{"compound": "PdLi2H4", "space_group": "I4/mmm, no. 139", "system": "(001) plane strained biaxially by +3%", "method": "r²SCAN", "energy relative to the unstrained cell [meV/atom]": 3.637, "mean in-plane stress, positive in tension [GPa]": 2.544}